Q: What does r²SCAN+rVV10 give for the reaction [C5H9O2]* + Mo(CO)6 → [C5H9O2]Mo(CO)5* + CO at a full inhibitor layer of pivalic acid (bound by tBuCOOH → C5H9O2* + ½ H2; 3.9 per nm²), less one molecule per cell, on bare TiN(100) surface (1.78 nm² supercell) (remark: not checked against measurements; from a constrained structure, not a true saddle)?
A: The TS energy relative to separated reactants is 4.08 eV.

Task: estimate the ωB97M-V//r²SCAN+rVV10 result for the reaction O-H* + Hf(MeCp)2Me(OMe) → O-Hf(MeCp)2Me* + MeOH (Hf(MeCp)2Me(OMe) = methoxo(methyl)bis(methylcyclopentadienyl)hafnium) at a full inhibitor layer of ethanol (bound by EtOH + OH* → C2H5O* + H2O; 5.9 per nm²) on amorphous HfO₂ with 6.7×10¹⁴ OH/cm² (1.19 nm² supercell) (remark: not checked against measurements; a surface atom is drawn up, over an unknown barrier; an unconfirmed saddle; one patch of a glass that a learned potential made).
Answer: TS energy relative to separated reactants 1.96 eV, activation barrier from the adsorbed state 2.98 eV and shift of the transition-state energy by the inhibitor, inhibited less uninhibited surface, each at its best site 2.70 eV

Q: What does r²SCAN+rVV10 give for the reaction Al(iBu)3 → C12H26Al* + H* (by C-H scission; Al(iBu)3 = triisobutylaluminium) at a full inhibitor layer of aniline (bound by aniline → C6H6N* + ½ H2; 5.4 per nm²) on bare Cu(111) (1.48 nm² cell) (remark: not checked against measurements; a surface atom is drawn up, over an unknown barrier; an unconfirmed saddle)?
A: The TS energy relative to separated reactants is 1.61 eV, the activation barrier from the adsorbed state is 2.28 eV and the shift of the transition-state energy by the inhibitor, inhibited less uninhibited surface, each at its best site is 2.54 eV.

Q: What does optB88-vdW//r²SCAN+rVV10 give for the reaction Hf(NMe2)4 → Hf(NMe2)3* + NMe2* (Hf(NMe2)4 = tetrakis(dimethylamido)hafnium) at a full inhibitor layer of aniline (bound by aniline → C6H6N* + ½ H2; 3.3 per nm²) on bare Ru(10-10) (0.92 nm² cell) (remark: not checked against measurements; its electronic state is in doubt; r2SCAN+rVV10's magnetism here may be an artefact; the inhibitors move aside, over an unknown barrier)?
A: The TS energy relative to separated reactants is 1.72 eV, the shift of the transition-state energy by the inhibitor, inhibited less uninhibited surface, each at its best site is 5.22 eV and the final-state energy with products adsorbed, relative to reactants at infinite separation is 0.98 eV.

Q: What does r²SCAN+rVV10 give for the reaction MoO2(acac)2 → MoO(acac)2* + O* (MoO2(acac)2 = bis(acetylacetonato)dioxomolybdenum) at a full inhibitor layer of acetylacetone (enol) (bound by Hacac → C5H7O2* + ½ H2; 2.7 per nm²) on bare W(110) slab (1.48 nm² supercell) (remark: not checked against measurements; from a constrained structure, not a true saddle; other bonds change too; the inhibitors move aside, over an unknown barrier; the top may be a constrained point on the way into the layer)?
A: The TS energy relative to separated reactants is -0.06 eV and the shift of the transition-state energy by the inhibitor, inhibited less uninhibited surface, each at its best site is 6.20 eV.

Task: estimate the r²SCAN+rVV10 result for the reaction O-[C3H9Si]* + LaCp3 → O-La(C5H5)2* + [C3H9Si]C5H5 (LaCp3 = tris(cyclopentadienyl)lanthanum) at a full inhibitor layer of (dimethylamino)trimethylsilane (bound by SiMe3(NMe2) + H* → SiC3H9* + C2H7N; 2.8 per nm²), less one molecule per cell, on amorphous SiO₂ with 4.1×10¹⁴ OH/cm² (1.45 nm² supercell) (remark: not checked against measurements; one patch of a glass that a learned potential made; the slab has a lower form).
Answer: TS energy relative to separated reactants 2.14 eV, activation barrier from the adsorbed state 3.16 eV, final-state energy with products adsorbed, relative to reactants at infinite separation 0.75 eV and reaction energy including product desorption, relative to the separated reactants 0.61 eV